Simulation summary

Ca4GeNi4Si3 in R3, #146 by LDA → density of states within about 0.4 eV of the Fermi level 0.397 states/eV per atom
MoS2Se2Te2W2 in P3m1, #156 by r²SCAN (remark: doubtful: the gap is so narrow that the bands may be crossed or inverted) → calculated smallest direct gap 0.270 eV
FTeY in P6_3/mmc, #194, +3.6% uniaxial strain along [11-20] by PBEsol → energy relative to the unstrained cell 6.834 meV/atom, uniaxial stress, positive in tension 2.541 GPa
Cs2AgPbBr5Cl in I4mm by r²SCAN → formation energy -1.4 eV/atom
magnesium iron hydride in Fm-3m, #225, +4.5% shear strain between [110] and [001] by PBE0 → calculated band gap 4.6 eV
V-Re compound V4Re5 in I4/mmm, #139 by r²SCAN → formation energy -0.3 eV/atom
C10H8N6 in P2_1/c, #14, +2.25% shear strain between [100] and [010] by r2SCAN+D4 → energy relative to the unstrained cell 0.115 meV/atom, shear stress 0.161 GPa
Ti2PtNiSi2 in R3m by LDA → hole mass (harmonic mean over directions) 1.258 m_e
BiAs3Se6 in P21/m, +1.5% biaxial strain in the (001) plane, other dimensions held by evGW0@r2SCAN (remark: doubtful: the step to a band edge, which was taken from another method's bands, may not hold here) → calculated band gap 0.9 eV
Ti-Ta-Nb compound Ti10TaNb in C2/m, #12, +1.2% biaxial strain in the (001) plane by HSE12s → density of states within about 0.4 eV of the Fermi level 1.109 states/eV per atom
S2Sc3Se2 in C2/m, #12, +2% uniaxial strain along [010] by r²SCAN → lattice constant a 13.88 Å, lattice constant b 3.872 Å, lattice constant c 6.545 Å, density 3.755 g/cm³, mean distance to the nearest neighbour 2.614 Å, shortest distance from Sc to its first shell of neighbours 2.562 Å
C7H9NO2S in P1, #1, +1.5% biaxial strain in the (100) plane, other dimensions held by revM11 → calculated smallest direct gap 10.59 eV
Nb2Ti4Ta3 in P-3m1 by PBEsol → formation energy 0.1 eV/atom
InV4NiSe8 (indium vanadium nickel selenide) in F-43m, #216 by vdW-DF2 (remark: doubtful) → net magnetic moment 0.5 μB/atom
AlAsIn4P3Sb in Cc, #9, P1 order with 100% unlike pairs by vdW-DF2 (remark: doubtful: it includes the strain energy of another functional's geometry) → energy relative to the Cm order 0.921 meV/atom
YScIn2N4 in I-4m2 by r2SCANh → calculated band gap 2.2 eV
CoCrCl6 (cobalt chromium chloride) in R-3, #148 by SCAN → net magnetic moment 0.1 μB/atom
W2B3 (tungsten boride) in Imm2, #44, +0.5% biaxial strain in the (100) plane by r2SCAN-L → density of states within about 0.2 eV of the Fermi level 0.265 states/eV per atom
BeCaO2 (beryllium calcium oxide) in I-42d, #122, +1.5% biaxial strain in the (001) plane by HSE06+BSE → binding energy of the lowest direct exciton 0.793 eV, reflectance at 589 nm 10.27 %, refractive index at 589 nm 1.943
BrPPbSr in R3m, #160 by PBEsol → mean electron effective mass 0.25 m_e
Ti-Fe-In compound TiFe2In in P4/mmm, #123 by SevenNet-0 (machine-learned potential) (remark: doubtful: it relaxed to a cell whose proportions differ from the given one's by over 8%) → formation energy -0.1 eV/atom
Co3Ge (cobalt germanide) in Fm-3m, #225 by r2SCAN+rVV10 → net magnetic moment 1.1 μB/atom
C4H24Cl2N8NiO8Te4 in P-1, #2 by rVV10 → net magnetic moment 0.0 μB/atom
MgSe5Te2Zn6 in R3m, #160 by PET-OMAD-S (machine-learned potential) → volume 24 Å³/atom